DFT results

C22H13ClN2 (space group P-1) | r2SCAN + SOC | spin-splitting energy ΔE (VB): 0.00 meV | valence-band spin-splitting coefficient α: 0.00 eV Å | spin-splitting energy ΔE (CB): 0.00 meV | spin-splitting coefficient αCB: 0.00 eV Å
Ce2Ni5Zn2 (space group R-3m) | DFT (r2SCAN) | average Bader charge of Ce: 1.24 e | average Bader charge of Ni: -0.43 e | average Bader charge of Zn: -0.17 e